DFT results

When VNaH3BP2O10 (No. 15) is calculated with r²SCAN+U, the absolute value of the nuclear quadrupole coupling constant of vanadium is 9.72 MHz, the frequency of the uppermost V NQR line is 2.07 MHz, the zz component of the B electric-field-gradient tensor in its principal axis system is -0.32 ×10²¹ V/m², the EFG asymmetry parameter η at the B site is 0.64, the absolute value of the nuclear quadrupole coupling constant of boron is 0.317 MHz and the frequency of the uppermost B NQR line is 0.169 MHz.

When GdCl2F (C2/c) is calculated with DFT-r2SCAN, the nearest-neighbour Gd–F distance is 2.20 angstrom and the nearest-neighbour Gd–Cl distance is 2.83 angstrom.

We ran DFT-r2SCAN on the potassium lithium rhodium fluoride KLiRhF6 (No. 149) and found that its volume is 15.1 Å³/atom.

We ran DFT-r2SCAN on Ta5Al4 intermetallic (No. 193) and found that its Im ε_inter at ħω = 3 eV is 17 and its Im ε_inter at ħω = 5 eV is 10.

We ran r²SCAN with spin–orbit coupling on TiCs2TeSe2 (No. 63) and found that its magnitude of the valence-band spin splitting is 0.00 meV, its valence-band spin-splitting strength αv is 0.00 eV Å, its energy separation of the spin-split conduction bands is 0.00 meV and its SOC-induced spin-splitting parameter α (conduction band) is 0.00 eV Å.

We ran r²SCAN+rVV10 on CsCd2ScBr8 (C2/m) and found that its Cs 5p orbital occupancy per atom is 6.0, its occupied Cs 5p band centre relative to the VBM is -6.74 eV, its Cd 4d orbital occupancy per atom is 10, its occupied Cd 4d band centre relative to the VBM is -7.49 eV, its Sc 3d orbital occupancy per atom is 1.5 and its Br 4p orbital occupancy per atom is 5.6.

When the zirconium iron silicide Zr6FeSi2 (No. 189) is calculated with DFT-r2SCAN, the μ0M is 0.16 T and the spin polarization at the Fermi level is -5 %.

When SnBa2O2Se2 (No. 139) is calculated with DFT-r2SCAN, the nearest-neighbour Sn–O distance is 2.22 angstrom, the nearest-neighbour Sn–Se distance is 2.63 angstrom and the nearest-neighbour Ba–O distance is 2.94 angstrom.